Calculated properties

When MnSn2 (CuAl2 (C16) type, I4/mcm) is measured, the ordered moment is 2.36 μB (for Mn, 77 K, neutron diffraction). MnSn2 (P4/mmm) was studied in GGA-PBEsol (remark: not the ground state), where its C12 equals 38.67 GPa, its C13 equals 34.02 GPa, its C33 equals 125.4 GPa, its C44 equals 15.44 GPa, its maximum local spin moment equals 2.939 μB and its Poisson's ratio (Hill) equals 0.321.
Within GGA-PBEsol, FeNiTaTi (F-43m) is found to have a C12 of 202.5 GPa, a C44 of 61.25 GPa, a maximum local spin moment of 0.438 μB, a Poisson's ratio (Hill) of 0.428, a longitudinal wave speed c_L in a polycrystal of 4.872 km s⁻¹ and an aggregate shear-wave velocity V_S of 1.732 km s⁻¹.
Within GGA-PBEsol, AlCo2Zr (Fm-3m) is found to have a C12 of 127.5 GPa, a C44 of 94.23 GPa, a maximum local spin moment of 0.560 μB, a Poisson's ratio (Hill) of 0.292, a longitudinal wave speed c_L in a polycrystal of 6.326 km s⁻¹ and an aggregate shear-wave velocity V_S of 3.431 km s⁻¹.
Within GGA-PBEsol, half-Heusler ErNiBi (F-43m) is found to have a C12 of 39.28 GPa, a C44 of 38.06 GPa, a maximum local spin moment of 2.622 μB, a Poisson's ratio (Hill) of 0.259, a longitudinal wave speed c_L in a polycrystal of 3.587 km s⁻¹ and an aggregate shear-wave velocity V_S of 2.046 km s⁻¹.